DFT results

- bare Mo(110), surface Mo atom (bonded to 10 Mo, and to Si of the adsorbate; level with the adsorbate-free surface's top heavy atom; one of 2 alike) beside the adsorbed product of the step SiMe3* → SiMe2* + Me* (earlier: SiMe3(NMe2) dissociates at its bond to NMe2), coverage 0.89 per nm²: RPBE ΔSCF on r²SCAN+rVV10 geometries (remark: its lab check passed, but had no case like this; the product may have lower forms) core-level Mo 3d5/2 binding energy (from the Fermi level, calibrated to one measured line) 227.62 eV, core-level Mo 3d5/2 binding-energy shift (relative to the substrate's own line) -0.28 eV
- the reaction CH3* + O* → CH2* + OH* on Rh(111): rev-vdW-DF2 (remark: this method missed its lab check) activation barrier from the separately adsorbed reactants 1.31 eV
- OH-terminated α-cristobalite SiO₂(101), 4.9 single SiOH/nm², reaction O-AlMe2* + NH3 → O-AlMe(NH2)* + CH4 (co-reactant's ligand exchange; following O-H* + AlMe3 → O-AlMe2* + CH4; the grafted Al is bonded to one O and one OH of the surface), 1.63 nm² slab cell: ωB97M-V//r²SCAN+rVV10 (remark: not checked against measurements) adsorption energy before reaction (negative if bound) -0.96 eV, reaction energy (from the separated reactants to the separated products, at the best site found) -1.14 eV, reaction energy (from the separated reactants to the adsorbed products, before desorption) -0.56 eV
- TiO₂:Mg (rutile, 2 Mg_Ti + 2 V_O in 8 f.u.), most stable configuration found, fully relaxed cell, P1 symmetry: r²SCAN+rVV10 (remark: not checked against measurements; the rutile cell is probably only metastable) effective coordination number of Mg 5, largest displacement of Mg from its ideal site 0.50 Å, largest displacement of O from its ideal site 0.65 Å